First-principles data

Calculations on an In atom (bonded to 6 O; 3.76 Å from the defect) at interstitial H (charge -1; as H on metal; nearest metals In at 1.9 Å, In at 2.0 Å, In at 2.9 Å, In at 3.1 Å and In at 3.1 Å) in amorphous In2O3 with r²SCAN (remark: such values missed their lab check, which had only other elements; a learned potential made the glass; usually not the lowest form at this charge) yield a ¹¹⁵In C_Q of 185 MHz and a quadrupolar asymmetry of 0.38. With r2SCAN+rVV10, we obtain for the reaction O-H* + RuO4 → O* and (RuO4·H)* on O-terminated TiN(111) with 1 ML O on the sites of the next N layer and H on 1/3 of the O atoms (lateral cell area: 0.93 nm²) a H–O separation at the saddle point for the bond that forms of 1.36 Å, an O–H separation at the saddle point for the bond that breaks of 1.10 Å, a lower bound on the imaginary frequency of the transition state of 352 1/cm and a zero-point energy of the transition state less that of the separated reactants of -0.14 eV. Calculations on the gas-phase dissociation GeFCl⁻ → GeCl⁻ + F with ωB97M-V//ωB97X-D3(BJ) (remark: not checked against measurements) yield an energy change on dissociation at 0 K of 5.30 eV. With r²SCAN, we obtain for Ge at the Mo(001)/TiN(001) coincidence interface (1 solute per 0.79 nm², 8:9 surface unit cell match, twist angle 45°, TiN strain -0.7% and -0.7%) (remark: this method missed its lab check; an idealized interface, with no sites tried inside the TiN) a free-surface minus interface segregation energy per solute atom (Rice-Wang, negative = embrittling), with the solute on the Mo fracture surface of -0.68 eV and a change in work of separation per area for cleavage that leaves the solute on molybdenum of -0.14 J/m2. Calculations on an N atom (in C4H12NSi; bonded to H, C and Si; accepting an H bond from O, donating an H bond to O) of the adsorbed product of the step O-H* + SiH2(NHtBu)2 → O-SiH2(NHtBu)* + tBuNH2 on α-cristobalite SiO2(101) with 4.9 Q³ silanols/nm² (at a coverage of 0.61/nm²) with HSE06 ΔSCF on r2SCAN+rVV10 geometries (remark: its lab check passed, but had no case like this; the product may have lower forms) yield a BE(N 1s) relative to E_vac of the surface prior to adsorption (single-line experimental calibration) of 404.08 eV. Calculations on the reaction RuF(OH)(g) + e⁻ → Ru(OH)⁺(g) + F⁻(g) + e⁻ with r2SCAN-D4//ωB97X-D3(BJ) (remark: not checked against measurements) yield a thermochemical threshold at 0 K of 9.64 eV. With RPBE//r2SCAN+rVV10, we obtain for the etch step (*Si)2(*SiH)CH + F2(g) → (*Si)2CHF + *SiHF (F2 breaking the C-Si dimer bond; C in place of the reacting Si atom) on H/Si(100)-(2×1) with H-Si-Si-H dimers (periodic slab with a lateral area of 1.18 nm²) (remark: not checked against measurements) a reaction energy E_rxn of product formation at the best site located, referenced to infinitely separated reactants of -5.65 eV. With scalar-relativistic ωB97M-V, we obtain for a pair of neutral Sr and Mo atoms in vacuum (lowest state found, referenced to the free atoms) (remark: not checked against measurements) an interaction energy ΔE_int at 0.8 Å of 492.7 eV, an interaction energy ΔE_int at 0.9 Å of 312.2 eV, an interaction energy ΔE_int at 1 Å of 199.3 eV, an interaction energy ΔE_int at 1.1 Å of 127.9 eV, an interaction energy ΔE_int at 1.2 Å of 82.97 eV and an interaction energy ΔE_int at 1.3 Å of 54.33 eV. With B2GP-PLYP-D3(BJ)//ωB97X-D3(BJ), we obtain for the gas-phase dissociative electron attachment e⁻ + MgMeCl → MgCl + CH3⁻ (remark: not checked against measurements) a thermochemical threshold at 0 K of 2.68 eV. With HSE, we obtain for B on Si's site next to O on N's site in beta-Si3N4 in P63/m (charge -1, spin 1/2, on the N site with 3 Si at a mean 1.74 Å, about C1 symmetry, nucleus: B with 3 N at 1.52 to 1.55 Å and 1 Si at 2.27 Å, part of the defect and with the most spin) (remark: this charge is never the stable one; in a test radical the isotropic part was over 25% off the all-electron value) a principal ¹¹B hyperfine coupling constant of smallest magnitude of 41.1 MHz, an intermediate-magnitude principal value of the ¹¹B hyperfine tensor of 41.4 MHz, a largest-magnitude principal value of the ¹¹B hyperfine tensor of 152 MHz and a core-polarization correction to the ¹¹B Fermi-contact hyperfine coupling of -52.8 MHz. With optB86b-vdW on r2SCAN geometries, we obtain for a gold atom occupying a silicon lattice site (AuSi) in NiSi in Pnma (chemical potentials bounded by the elemental phases or spontaneous vacancy formation, competing compounds not considered) (remark: not checked against measurements) a solution energy of Au under Ni-rich conditions, relative to bulk Au of 0.50 eV and a solution energy of Au under Si-rich conditions, relative to bulk Au of 1.48 eV. With LAK on r2SCAN geometries, we obtain for an In atom (bonded to 6 O; 3.85 Å from the defect) at an O vacancy holding two H (charge 0; as two H on metals; the missing O was bonded to 4 In; nearest metals In at 2.1 Å, In at 2.2 Å, In at 2.7 Å, In at 3.0 Å and In at 3.5 Å) in amorphous InZnO_x (In/Zn = 2/1) (remark: such values missed their lab check, which had only other elements; a learned potential made the glass; the structure isn't a minimum in HSE06) a ¹¹⁵In C_Q of -259 MHz. With r²SCAN, we obtain for an O atom (bonded to 2 In, 1 Ga and 1 Zn; to 2 In and 1 Ga without the defect; 2.56 Å from the defect) at interstitial H (charge -1; as H on metal; nearest metals Ga at 1.6 Å, Ga at 2.1 Å, Zn at 3.3 Å, In at 3.3 Å and Ga at 3.3 Å) in amorphous InGaZnO4 (remark: such values missed their lab check; a learned potential made the glass; usually not the lowest form at this charge) a NQCC C_Q for ¹⁷O of 4.34 MHz and a quadrupolar asymmetry of 0.03. Calculations on the reaction TiCl4(g) + 14/3 Al(CH3)2Cl(g) + 7/2 H2(g) → TiAl(s) + 7/3 Al(CH3)Cl2(g) + 4/3 AlCl3(g) + 7 CH4(g) with rev-vdW-DF2 (remark: this method missed its lab check, putting depositions too far uphill) yield an electronic energy change of the reaction, ΔE of -4.28 eV, a thermodynamic driving force as ΔG of reaction at 200 °C, each gas at 1 bar of -3.87 eV, a thermodynamic driving force as ΔG of reaction at 300 °C, each gas at 1 bar of -3.90 eV and a thermodynamic driving force as ΔG of reaction at 400 °C, each gas at 1 bar of -3.90 eV. Calculations on slip by 1/3[1-100] on (0001) in SiC in P63mc (6H, glide set, n-type, free-electron concentration 10×10²⁰ cm⁻³) with HSE06 on r2SCAN geometries (remark: not checked against measurements) yield an unstable stacking-fault energy, relaxed only along the normal of 3101 mJ/m² and a generalized stacking fault energy (GSFE) at the end of the slip path, relaxed only normal to the fault plane of -26.1 mJ/m². With ωB97X-D3(BJ), we obtain for gaseous SnH2(CO)⁻ (doublet, anion of: carbonyldihydridotin) a Sn Hirshfeld charge of -0.24 e, a Hirshfeld charge on each H atom of -0.18 e, a net Hirshfeld charge on coordinated CO of -0.40 e, an unpaired spin population on tin from Hirshfeld analysis of 0.35, a Hirshfeld spin population on each H atom of 0.01 and an integrated spin density on the CO ligand (Hirshfeld partitioning) of 0.63.